formula, symmetry, system, functional, result, measured
InCoRh2(331), Fm-3m, -, DFT-r2SCAN, surface energy 1.78 J/m², -
Rh2FeCuO5, P6_3/mmc, -, r²SCAN+U+rVV10, shear modulus 54 GPa; Young's modulus 150 GPa, -
BaTl2GeTe4, P-42_1c, -, the RPA on the volume (on r²SCAN's orbitals), volume by the RPA 34.69 Å³ per atom, -
Ta26Ge, Im-3m, no spin, DFT-r2SCAN, density 16.35 g/cm³; cohesive energy 7.81 eV/atom; states at Fermi level 1.182 per eV per atom, -
Pd5Mn, P6/mmm, -, DFT-r2SCAN, largest atomic moment 4.58 μB; magnetisation 0.63 T; size of the spin polarisation at Fermi level 1 %; lead of parallel spins over the best other order 5 meV per magnetic atom, -
IrRu2O5, Pmn2_1, -, DFT-r2SCAN, energy of formation -0.94 eV per atom, -
Co2PtS3, P42/mmc, -, r²SCAN+rVV10, density 6.36 g/cm³; energy above competing phases 31 meV/atom; cohesive energy 4.70 eV/atom, -
PtHf2Si2, P2_1/m, no spin, DFT-r2SCAN, density 12.27 g/cm³; cohesive energy 6.51 eV/atom; states at Fermi level 0.361 per eV per atom, -
OsYO4, P-1, -, DFT-HSE06, net moment 0.00 μB per atom, -
GaNi5Ti6(20-1), P-1, -, DFT-r2SCAN, work function 4.02 eV, -
SnGeS3, Pnma, -, DFT-HSE06, calculated band gap 1.41 eV, SnGeS3 (monoclinic): band gap = 2.23 eV
AlMn5WTa2, Imma, "double counting: fixed, bands: r2scan, kelvin: 600", "r²SCAN+DMFT at 600 K with a fixed double counting, paramagnetic", "paramagnet's gap by DMFT 0.0 eV; mass enhancement by DMFT 1.49; electronic heat capacity coefficient γ by DMFT, per formula unit 48.1 mJ/(mol K²); paramagnet's largest lasting local moment along one axis by DMFT 0.72 μB; largest instantaneous local moment along one axis by DMFT 2.10 μB", -